Calculated properties

At the r2SCAN level, NaPt2Al [P63/mmc] shows a ρ of 10.59 g/cm^3, a cohesive energy of 4.55 eV/atom and a N(E_F) of 0.32 per eV per atom.

According to r²SCAN+rVV10, PbU2O4Cl4 [P21/m] has a ρ of 6.17 g/cm^3, a decomposition energy (negative if stable) of 22 meV/atom and a cohesive energy of 5.52 eV/atom.

According to r2SCAN, VMoP2 [P63/mmc] has a ρ of 6.27 g/cm^3, a decomposition energy (negative if stable) of -2 meV/atom, a cohesive energy of 5.08 eV/atom and a N(E_F) of 0.56 per eV per atom.

According to r2SCAN, ThReOsP2 [P4/nmm] has a ρ of 13.15 g/cm^3, a cohesive energy of 6.48 eV/atom and a N(E_F) of 0.523 per eV per atom.

According to r2SCAN, Heusler ThAu2In has a ρ of 13.49 g/cm^3, a decomposition energy (negative if stable) of -44 meV/atom, a cohesive energy of 4.49 eV/atom and a N(E_F) of 0.48 per eV per atom.

At the PBE level, Zr2CuZn3 [P6/mmm] shows a ρ of 7.24 g/cm^3, a decomposition energy (negative if stable) of 27 meV/atom, a cohesive energy of 3.46 eV/atom and a N(E_F) of 0.94 per eV per atom.

At the PBE level, BaMg2Sn2 [P4/nmm] shows a ρ of 4.74 g/cm^3, a decomposition energy (negative if stable) of -25 meV/atom, a cohesive energy of 2.74 eV/atom and a N(E_F) of 0.23 per eV per atom.

According to r2SCAN, Li2SrSiO4 [I-42m] has a ρ of 3.62 g/cm^3, a decomposition energy (negative if stable) of 10 meV/atom and a cohesive energy of 5.51 eV/atom.